DFT results

LaZn2GaGe [Imm2], (100) surface, 8.5 Å film; PET-MAD-S 1.6 (machine-learned potential); surface energy: 1.02 J/m2
Au5Ta (010) [Amm2, #38], thickness t = 4.2 Å; EAM (force field); surface energy: 1.25 J/m2